PET-OMat-S (machine-learned potential) run on cesium magnesium fluoride [Pm-3m, cubic] finished: atomic volume = 15.4 Å3/atom